First-principles data

the gas-phase dissociative electron attachment e⁻ + FeI2(CO)4 → FeI2(CO)3⁻ + CO by PBE0-D3(BJ)//ωB97X-D3(BJ) (remark: not checked against measurements) → thermodynamic threshold (T = 0 K) -2.18 eV
the gas-phase dissociative electron attachment e⁻ + ReCl4 → ReCl3 + Cl⁻ by B2GP-PLYP-D3(BJ)//ωB97X-D3(BJ) (remark: not checked against measurements) → thermodynamic threshold (T = 0 K) -0.18 eV